Computed values

At the WC level, tetragonal ReAlPb (space group #107) shows an elastic stiffness coefficient c$_{44}$ of 111.1 GPa, a ν$_{VRH}$ of 0.223, a longitudinal wave velocity of the polycrystalline aggregate of 4.437 km s⁻¹, a v$_t$ (polycrystal) of 2.649 km s⁻¹ and a θ$_D$ from elastic constants of 336.2 K. According to PET-OMat-S (machine-learned potential), tetragonal ZrTa$_2$W (space group #123) has an elastic stiffness coefficient c$_{44}$ of 35.31 GPa, a ν$_{VRH}$ of 0.376, a longitudinal wave velocity of the polycrystalline aggregate of 3.838 km s⁻¹, a v$_t$ (polycrystal) of 1.711 km s⁻¹ and a θ$_D$ from elastic constants of 215.8 K.